| Formula | Space group | System | measured | Method | Remark | Result |
|---|---|---|---|---|---|---|
| Ba4I7Cl | Pm, #6 | - | - | PET-OMAD-S (machine-learned potential) | - | GH 7.51 GPa; isotropic Young's modulus in the Voigt–Reuss–Hill (VRH) scheme 20.11 GPa; highest zone-center phonon frequency of the computed cell 131.8 cm^-1; enthalpy of mixing ΔH_mix from the Pnma end members BaCl2 and BaI2 -0.893 meV atom⁻¹; Poisson's ratio νH in the Hill approximation 0.338; longitudinal sound speed in the polycrystalline material 2.425 km s⁻¹ |
| YLuAsBi (11-20) | R3m, #160 | 8.4 Å thick film | - | PBE | - | E_surf 1.02 J/m2 |
| BN | P-6m2, #187 | 2D sheet, 2-layer slab | BN (cubic, F-43m): electron affinity = -0.3 eV | LDA | doubtful | CBM depth below vacuum 1.81 eV |
| AlIn3N2As2 | P3m1, #156 | - | - | PBE+D3(BJ) | - | average DOS within approximately ±0.4 eV of the Fermi level 0.216 states/eV per atom |